DFT results

crystal; symmetry; functional; result
ScInMo2O8; P-3m1; r2SCAN+U; "magnitude of the In quadrupole coupling constant 89.0 MHz; highest ν_NQR(In) 14.8 MHz; V_zz(Mo) 1.68 ×10²¹ V/m²; electric field gradient asymmetry η at the molybdenum nucleus 0.00; magnitude of the Mo quadrupole coupling constant 0.892 MHz; highest ν_NQR(Mo) 0.268 MHz"
Ca₂Cu₂Ir; #15; r2SCAN; "average Bader charge of Ca 1.33 e; average Bader charge of Ir -1.64 e; average Bader charge of Cu -0.51 e"
Al₃Zn₄; #2; r2SCAN; "abs. cross section per particle volume (small sphere in water, 400–700 nm) 5.7 μm²/μm³; abs. cross section per particle volume (small sphere in water, 700–1350 nm) 0.61 μm²/μm³"
F₅Fr₂Pd; #123; r2SCAN shifted to the HSE06 gap; "n(0) 1.77; electronic part of the relative permittivity (ε_el) 3.15; n(589 nm) 1.95; Δn (long-wavelength limit) 0.517; birefringence at 589 nm 0.906; energy at which direct absorption first reaches 1 per micrometre 3.01 eV"
In₂LaPt₄Y; #187; r2SCAN; "real permittivity ε′ at 633 nm -4.1; dielectric loss factor ε″ at 633 nm wavelength 11"
Br₄Hg₇P₆; #14; r2SCAN shifted to the HSE06 gap; "calculated optical absorption onset relative to E_g 0.44 eV; energy at which direct absorption first reaches 10 per micrometre 2.96 eV; α at 589 nm (direct transitions only) 0.00 per μm; η_max of an ideal 0.5 μm thick solar cell (direct transitions only) 7.0 %"
C₂Ga₂TaTi₃; #156; r2SCAN; "real permittivity ε′ at 633 nm 5.6; dielectric loss factor ε″ at 633 nm wavelength 20"
ordered SrZn₂Sn₀.₅Ge₁.₅; #115; r2SCAN; "imaginary part of the interband dielectric function at 0.5 eV 42; imaginary part of the interband dielectric function at 0.75 eV 22; imaginary part of the interband dielectric function at 1 eV 12; imaginary part of the interband dielectric function at 1.25 eV 8.4; imaginary part of the interband dielectric function at 1.5 eV 7.8; imaginary part of the interband dielectric function at 2 eV 20"